DFT results

Within HSE06, copper(II) tetracyanoborate (space group C2/m) is found to have a theoretical energy gap of 4.79 eV.
Na2(NH3)3BC3N3 (space group Cmc21) was studied in HSE06, where its theoretical energy gap equals 3.25 eV.